Calculated properties

Task: estimate the r²SCAN+rVV10 result for the (102) face of HgZnTe2 (I-42d, tetragonal).
Answer: surface energy 0.3 J/m2